Computed values

| Crystal | Space group | System | Functional | Remark | Highest-frequency Γ mode without LO–TO splitting [cm-1] |
|---|---|---|---|---|---|
| purple plague (Al2Au) | Fm-3m | - | PET-OMat-S (machine-learned potential) | without LO-TO splitting | 231 |
| SiGeO4 | No. 65 | - | DFT-PBE | without LO-TO splitting | 846 |
| Ga5InP6 | No. 146 | - | GFN1-xTB (tight binding) | without LO-TO splitting | 347 |
| BC2N | No. 17 | -0.8% biaxial strain parallel to (010) | DFT-PBE | without LO-TO splitting | 1240 |
| SnSi3 | No. 115 | - | PET-OMAD-S (machine-learned potential) | without LO-TO splitting | 453 |
| ZrSnCa2O6 | No. 225 | at a pressure of 20 GPa | rigid-ion Morse (force field) | without LO-TO splitting | 1159 |
| Al2AsSb | No. 123 | at a pressure of 2 GPa | DFT-r2SCAN | without LO-TO splitting | 292 |
| Ge11Si | Cm | - | Tersoff (force field) | without LO-TO splitting | 421 |